Q: What does HSE06 give for Co₃CuAl₄ [P4/mmm]?
A: The density of states within about 0.4 eV of the Fermi level is 0.228 states/eV per atom.

Task: estimate the SG4 result for MgIn₉Ga₂ [P4/mmm].
Answer: density of states within about 0.4 eV of the Fermi level 0.445 states/eV per atom

Task: estimate the r²SCAN+rVV10 result for a Sb atom occupying a Si lattice site (Sb_Si) in MnCo₂Si [P4/mmm] (1 out of 8).
Answer: density of states within about 0.4 eV of the Fermi level 0.309 states/eV per atom, spin polarisation near the Fermi level 87.47 %, net spin moment of the cell 41 μB and largest spin moment on one atom 3.250 μB

Task: estimate the HSE06 result for an Ag atom occupying a Ti lattice site (Ag_Ti) in ZrGa2-type TiAl₂ (dopant: Ag, 5.56%).
Answer: density of states within about 0.4 eV of the Fermi level 0.337 states/eV per atom

Q: What does LDA give for a Ba atom occupying a Sr lattice site (Ba_Sr) in SrPdSn₃ [I4mm] (1 out of 5)?
A: The density of states within about 0.4 eV of the Fermi level is 0.337 states/eV per atom.

Task: estimate the BEEF-vdW result for CaCr₂B₆ [Immm].
Answer: density of states within about 0.4 eV of the Fermi level 0.444 states/eV per atom

Task: estimate the HSE06 result for a Hg atom occupying a Ga lattice site (Hg_Ga) in Ta₂Fe₃Ga [P6₃/mmc] (1 out of 6).
Answer: density of states within about 0.4 eV of the Fermi level 0.678 states/eV per atom, spin polarisation near the Fermi level 24.99 %, net spin moment of the cell 39.6 μB and largest spin moment on one atom 2.892 μB

Q: What does HSE06 give for Y6PtTe3S2 [C2/m]?
A: The density of states within about 0.4 eV of the Fermi level is 0.327 states/eV per atom.

Task: estimate the r2SCAN result for a neutral Pd-site vacancy (V_Pd) (site 2 of 2) in PtPd₄Cu₃ [Pmma] (supercell size: 32 atoms).
Answer: density of states within about 0.4 eV of the Fermi level 0.902 states/eV per atom

Task: estimate the HSE06 result for a Pt atom occupying a Pd lattice site (Pt_Pd) (next to 3 Ge and 9 Pd) in Pd₂₅Ge₉ [P-3] (1 out of 25).
Answer: density of states within about 0.4 eV of the Fermi level 0.330 states/eV per atom

Task: estimate the r2SCAN result for Hf₂TaRh₃Zn₆ [Cmm2].
Answer: density of states within about 0.4 eV of the Fermi level 0.486 states/eV per atom, shear modulus (Hill average) 57.94 GPa, Young's modulus (Hill average) 152.7 GPa, energy of mixing from TaRhZn2 and HfRhZn2 in the P4mm structure 9.799 meV/atom, Poisson's ratio (Hill average) 0.318 and longitudinal speed of sound in a polycrystal 4.411 km/s

Task: estimate the r²SCAN+D3(BJ) result for Pt2Se3Te [C2/m].
Answer: density of states within about 0.4 eV of the Fermi level 0.286 states/eV per atom

Q: What does LDA give for Ti₅NbAl₂C₄ [P3m1]?
A: The density of states within about 0.4 eV of the Fermi level is 0.341 states/eV per atom.

Q: What does LDA give for a Zn atom occupying a Mg lattice site (Zn_Mg) in MgRh₂Si [P4/mmm] (1 out of 8)?
A: The density of states within about 0.4 eV of the Fermi level is 0.343 states/eV per atom.

Task: estimate the r2SCAN result for a neutral Ni-site vacancy (V_Ni) (4-fold site) in La₂Ni₃AgSi₄ [P-4m2] (supercell size: 30 atoms).
Answer: density of states within about 0.4 eV of the Fermi level 0.434 states/eV per atom

Task: estimate the r2SCAN result for TiCuAl [Amm2].
Answer: density of states within about 0.4 eV of the Fermi level 0.513 states/eV per atom, spin polarisation near the Fermi level -3.19 % and largest spin moment on one atom 1.198 μB

Q: What does r2SCAN give for a neutral Ta vacancy (site 2 of 3) in Ta3WMo8 [P1] (24-atom cell)?
A: The density of states within about 0.4 eV of the Fermi level is 0.633 states/eV per atom.

Q: What does r²SCAN+SOC give for an Au atom occupying a Ru lattice site (Au_Ru) (site 1 of 2) in Hf₅Ru₃ [P4/mmm] (1 out of 12)?
A: The density of states within about 0.4 eV of the Fermi level is 0.673 states/eV per atom.

Q: What does HSE12 give for ScMnFeCoC [Pmmm]?
A: The density of states within about 0.4 eV of the Fermi level is 0.202 states/eV per atom, the spin polarisation near the Fermi level is -29.51 % and the largest spin moment on one atom is 3.292 μB.

Task: estimate the LDA result for Pt₂B [Fddd].
Answer: density of states within about 0.4 eV of the Fermi level 0.304 states/eV per atom

Task: estimate the HSE06 result for a neutral Ti self-interstitial (Tiᵢ) in Ti₂MoC₂Si [P-6m2] (supercell size: 48 atoms).
Answer: density of states within about 0.4 eV of the Fermi level 0.307 states/eV per atom

Task: estimate the PBEsol result for a Zn atom occupying a Ga lattice site (Zn_Ga) in Ti₄GaC₂S [P-6m2] (1 out of 4).
Answer: density of states within about 0.4 eV of the Fermi level 0.378 states/eV per atom

Task: estimate the r²SCAN+SOC result for a neutral Hf-site vacancy (V_Hf) in HfTiNi₂Cu₂Ga₂ [P-4m2] (supercell size: 32 atoms).
Answer: density of states within about 0.4 eV of the Fermi level 0.479 states/eV per atom

Q: What does HSE06 give for Al substituting for Mg (next to 4 Ir and 10 Mg) in Mg6Ir2Ag [P-3m1] (1 in 24)?
A: The density of states within about 0.4 eV of the Fermi level is 0.343 states/eV per atom.